Simulation summary

Calculations on substitutional Re on the Mo site (ReMo) in 3R-molybdenum disulfide with hybrid DFT (HSE06) yield a distance from the Re atom to its nearest neighbour, S (charge 0) of 2.35 Å and a displacement of the Re atom from the lattice site (charge 0) of 0.09 Å.